First-principles data

## Mo2SSe3, sheet
r2SCAN meta-GGA results
remark: doubtful
VBM depth below vacuum: 5.9 eV